| Compound | Theory | Remark | Log10 of the forward rate constant in s⁻¹ (200 °C) | Log10 of the forward rate constant in s⁻¹ (300 °C) | Log10 of the forward rate constant in s⁻¹ (400 °C) | Log10 of the backward rate constant in s⁻¹ (300 °C, per site at unit coverages) |
|---|---|---|---|---|---|---|
| the reaction CCCHCH(O)O* → CHCC* + HCOO* on W(110) | harmonic transition-state theory on r2SCAN+rVV10//rev-vdW-DF2 | the same calculation in rev-vdW-DF2 missed its lab check on barriers | -0.9 | 1.7 | 3.6 | 0.8 |
| NHN* → N2* + H* on Mo(321) | harmonic transition-state theory on optB88-vdW//rev-vdW-DF2 | the same calculation in rev-vdW-DF2 missed its lab check on barriers | 6.8 | 7.9 | 8.6 | -1.1 |